DFT results

Nb2PS [No. 25] by r2SCAN (remark: the crystal is unstable) => energy given off on taking up solid Al 0.97 eV per Al atom
Fe6Be2H [Fm-3m] by r2SCAN => net magnetic moment 1.63 μB per atom